First-principles data

Pb4SnSeTe4 (I4mm), neutral Te vacancy (site 1 of 4), 30-atom cell, from the pure elements | HSE06 (remark: doubtful: it includes the strain energy of another functional's geometry) | formation energy E_f 2.34 eV
Hf2ZrS3Se3 (P31m), sheet, layer number N = 1 | rev-vdW-DF2 | effective mass of electrons 0.40 m_e